formula, space group, system, functional, average outward relaxation of the first-neighbor shell around the defect [Å], greatest distance moved by any host atom [Å]
Ca2Cu4Ga2La, C2/m, "neutral copper vacancy (10-fold site), 27-atom cell", r²SCAN, -0.029, 0.289